Simulation summary

compound & symmetry & case & theory & result \\
\hline
MnP-type palladium monogermanide & Pnma & -1.2% (001) biaxial strain & SevenNet-0 (machine-learned potential) & elastic strain energy 1.112 meV per atom; direction-averaged in-plane stress σ$_{ip}$ (positive for tension) -0.895 GPa \\
Sn$_2$ZrHfS$_8$ & P2/m & shear strain of +2.25% between the [100] and [010] directions & PET-OMat-S+D3(BJ) (machine-learned potential) & elastic strain energy 1.358 meV per atom; shear stress σ$_s$ 0.869 GPa \\
Ge$_2$N$_2$O & Cmc2$_1$ & uniaxial strain ∥ [100]: -1.5% & DFT (PBEsol) & elastic strain energy 1.642 meV per atom; axial stress under uniaxial loading (tensile positive) -2.185 GPa \\
bismuth trisulfide (Bi$_2$S$_3$) & P31c & +1.6% (0001) biaxial strain & PET-OMAD-S (machine-learned potential) & elastic strain energy 2.341 meV per atom; direction-averaged in-plane stress σ$_{ip}$ (positive for tension) 0.890 GPa \\